At the r²SCAN level, an O atom (neighbours Ga at 1.84 Å (which has 4 O), Zn at 1.89 Å (4 O), In at 2.12 Å (5 O); 2.64 Å from the defect) at interstitial H (charge -1; as H on metal; nearest metals Zn at 1.7 Å, In at 2.0 Å, In at 2.8 Å, Zn at 3.1 Å and Ga at 3.4 Å) in amorphous 1:1:2 indium-gallium-zinc oxide (remark: not checked against measurements; a learned potential made the glass; usually not the lowest form at this charge; without the cell's charged background, about 0.2 eV higher per unit of positive charge; with the core hole its sign may differ) shows an initial-state O 1s binding energy relative to the average for oxygen in the defect-free film of -0.48 eV and a defect-induced initial-state shift in the O 1s binding energy of the same atom of -0.32 eV.
At the r²SCAN level, an O atom (neighbours Ga at 1.85 Å (which has 4 O), Zn at 2.06 Å (4 O), Zn at 2.13 Å (4 O), In at 2.17 Å (6 O); 2.68 Å from the defect) at an O vacancy with one H 2.2 Å away (charge -1; as H on metal; the missing O was bonded to 1 Ga and 2 Zn; the metals nearest to the vacant site are In at 1.6 Å, In at 1.8 Å, Ga at 2.5 Å, Zn at 2.6 Å and Zn at 3.2 Å) in amorphous 2:1:3 indium-gallium-zinc oxide (remark: not checked against measurements; a learned potential made the glass; the structure isn't a minimum in HSE06; metals trap two of the electrons, and in HSE06 such forms are almost never as stable as charge +1; includes a lasting rearrangement of the glass; without the cell's charged background, about 0.2 eV higher per unit of positive charge; with the core hole its sign may differ) shows an initial-state O 1s binding energy relative to the average for oxygen in the defect-free film of 0.36 eV and a defect-induced initial-state shift in the O 1s binding energy of the same atom of 0.73 eV.
At the r²SCAN level, an O atom (bonded to 3 In; 3.13 Å from the defect) at an O vacancy holding one H (charge -1; as H on metal; the missing O was bonded to 4 In; nearest metals In at 1.6 Å, In at 2.0 Å, In at 2.3 Å, In at 2.7 Å and In at 3.8 Å) in amorphous 4:1:1 indium-gallium-zinc oxide (remark: not checked against measurements; a learned potential made the glass; it may ionize in a larger cell; metals trap two of the electrons, and in HSE06 such forms are almost never as stable as charge +1; without the cell's charged background, about 0.2 eV higher per unit of positive charge; with the core hole its sign may differ) shows an initial-state O 1s binding energy relative to the average for oxygen in the defect-free film of -0.37 eV and a defect-induced initial-state shift in the O 1s binding energy of the same atom of 0.18 eV.
At the r²SCAN level, an O atom (bonded to 1 Ga and 3 Zn; 2.85 Å from the defect) at interstitial H (charge -1; as a hydroxyl; nearest metals Ga at 2.4 Å, Ga at 2.5 Å, Ga at 2.6 Å, Ga at 3.0 Å and In at 3.1 Å) in amorphous 1:4:1 indium-gallium-zinc oxide (remark: not checked against measurements; a learned potential made the glass; metals trap two of the electrons, and in HSE06 such forms are almost never as stable as charge +1; without the cell's charged background, about 0.2 eV higher per unit of positive charge; with the core hole its sign may differ) shows an initial-state O 1s binding energy relative to the average for oxygen in the defect-free film of -0.03 eV and a defect-induced initial-state shift in the O 1s binding energy of the same atom of -0.17 eV.
At the r²SCAN level, an O atom (bonded to 3 In; 3.98 Å from the defect) at interstitial H (charge +1; as a hydroxyl; nearest metals In at 2.6 Å, Ga at 2.7 Å, In at 2.7 Å, In at 3.3 Å and In at 3.4 Å) in amorphous 10:1:1 indium-gallium-zinc oxide (remark: not checked against measurements; a learned potential made the glass; includes a lasting rearrangement of the glass; without the cell's charged background, about 0.2 eV higher per unit of positive charge; with the core hole its sign may differ) shows an initial-state O 1s binding energy relative to the average for oxygen in the defect-free film of -0.37 eV and a defect-induced initial-state shift in the O 1s binding energy of the same atom of 0.10 eV.
According to r²SCAN, an O atom (bonded to 2 In and 1 Zn; to 2 In and 2 Zn without the defect; 2.91 Å from the defect) at an O vacancy holding two H (charge +2; as one H on metal and a hydroxyl; the missing O was bonded to 4 Zn; nearest metals Zn at 1.7 Å, Zn at 2.0 Å, Zn at 2.2 Å, Zn at 2.6 Å and In at 3.1 Å) in amorphous In-Zn oxide (In:Zn = 1:5) (remark: not checked against measurements; a learned potential made the glass; includes a lasting rearrangement of the glass; without the cell's charged background, about 0.2 eV higher per unit of positive charge; with the core hole its sign may differ) has an initial-state O 1s binding energy relative to the average for oxygen in the defect-free film of 0.37 eV and a defect-induced initial-state shift in the O 1s binding energy of the same atom of -0.20 eV.
According to r²SCAN, an O atom (bonded to 3 Ga; 2.16 Å from the defect) at an O vacancy (charge +2; the missing O was bonded to 1 In and 2 Ga; nearest metals Ga at 1.7 Å, Ga at 2.0 Å, In at 2.5 Å, Ga at 3.0 Å and Ga at 3.0 Å) in amorphous indium-gallium oxide (1:2 In:Ga) (remark: not checked against measurements; a learned potential made the glass; without the cell's charged background, about 0.2 eV higher per unit of positive charge; with the core hole its sign may differ) has an initial-state O 1s binding energy relative to the average for oxygen in the defect-free film of -0.10 eV and a defect-induced initial-state shift in the O 1s binding energy of the same atom of 0.50 eV.
According to r²SCAN, an O atom (bonded to 1 In and 2 Ga; 3.14 Å from the defect) at interstitial H (charge +1; as a hydroxyl; nearest metals Ga at 2.4 Å, Zn at 2.6 Å, Ga at 2.7 Å, Ga at 3.3 Å and In at 3.4 Å) in amorphous 1:2:1 indium-gallium-zinc oxide (remark: not checked against measurements; a learned potential made the glass; without the cell's charged background, about 0.2 eV higher per unit of positive charge; with the core hole its sign may differ) has an initial-state O 1s binding energy relative to the average for oxygen in the defect-free film of 0.36 eV and a defect-induced initial-state shift in the O 1s binding energy of the same atom of 0.08 eV.